Calculated properties

We ran r2SCAN+rVV10 on a surface O atom (bonded to Si, and to N of the adsorbate; 1.6 Å below the adsorbate-free surface's top heavy atom) beside adsorbed atomic N on SiO2 (amorphous, Si-CH3 coverage 4.1 nm⁻²) (coverage 0.69 per nm²) (remark: one small patch, and a learned potential made the glass; at best metastable, as a reacted form is lower; a bond of the surface opens) and found that its bond length d(O-Si) is 1.68 Å and its bond length between surface O and adsorbate N is 1.39 Å.